First-principles data

## bare Cu(111) substrate, ordered monolayer of the thiol C12H10S (R-SH → RS* + ½ H2, R = biphenyl-4-yl), 5.21 molecules per nm², 2 per cell
r²SCAN+rVV10 on rev-vdW-DF2 geometries results
remark: not checked against measurements
work function of the bare surface: 4.97 eV

## bare W(110) substrate, ordered monolayer of the thiol C12H23F3S (R-SH → RS* + ½ H2, R = 12,12,12-trifluorododecyl), 3.54 molecules per nm², 1 per cell
optB88-vdW on rev-vdW-DF2 geometries results
remark: not checked against measurements; noisy by about 0.05 eV
work function of the bare surface: 5.06 eV

## bare Co(0001) substrate, ordered monolayer of the thiol C11H24S (R-SH → RS* + ½ H2, R = undecyl), 3.81 molecules per nm², 1 per cell
optB88-vdW on rev-vdW-DF2 geometries results
remark: not checked against measurements; noisy by about 0.05 eV
work function of the bare surface: 5.23 eV

## bare Mo(110) substrate, ordered monolayer of the phosphonic acid C6H7O3P (R-PO(OH)2 → RPO3* + H2, R = phenyl), 4.77 molecules per nm², 2 per cell
optB88-vdW on rev-vdW-DF2 geometries results
remark: not checked against measurements; noisy by about 0.05 eV
work function of the bare surface: 4.85 eV

## bare Ru(0001) substrate, ordered monolayer of the thiol C7H8S (R-SH → RS* + ½ H2, R = benzyl), 4.54 molecules per nm², 2 per cell
optB88-vdW on rev-vdW-DF2 geometries results
remark: not checked against measurements; noisy by about 0.05 eV
work function of the bare surface: 5.32 eV

## bare Ag(111) substrate, ordered monolayer of the thiol C10H5F17S (R-SH → RS* + ½ H2, R = 1H,1H,2H,2H-perfluorodecyl), 2.32 molecules per nm², 1 per cell
rev-vdW-DF2 results
remark: not checked against measurements
work function of the bare surface: 4.77 eV

## bare Ta(110), ordered monolayer of the phosphonic acid C12H27O3P (R-PO(OH)2 → RPO3H* + ½ H2, R = dodecyl), 5.21 molecules per nm², 2 per cell
optB88-vdW on rev-vdW-DF2 geometries results
remark: not checked against measurements; noisy by about 0.05 eV
work function of the bare surface: 4.99 eV

## bare Au(111), ordered monolayer of the thiol C8H18S (R-SH → RS* + ½ H2, R = octyl), 5.49 molecules per nm², 2 per cell
rev-vdW-DF2 results
remark: not checked against measurements; without the herringbone reconstruction
work function of the bare surface: 5.48 eV

## pristine (100) face of TiN, ordered monolayer of the phosphonic acid C4H11O3P (R-PO(OH)2 → RPO3H* + ½ H2, R = butyl), 4.48 molecules per nm², 2 per cell
optB88-vdW on rev-vdW-DF2 geometries results
remark: not checked against measurements; noisy by about 0.05 eV
work function of the bare surface: 3.18 eV

## bare Pt(111) substrate, ordered monolayer of the thiol C18H38S (R-SH → RS* + ½ H2, R = octadecyl), 5 molecules per nm², 1 per cell
optB88-vdW on rev-vdW-DF2 geometries results
remark: not checked against measurements; noisy by about 0.05 eV
work function of the bare surface: 5.99 eV